Computed values

GGA-PBEsol predicts that hcp Zr has a B$_{0}$ of 100 GPa. Experimentally, it has a bulk modulus of 89.24 GPa (298 K).
BLYP gives orthorhombic SmAlO$_{3}$ a c$_{33}$ of 347 GPa, a c$_{44}$ of 130 GPa and a c$_{66}$ of 140 GPa.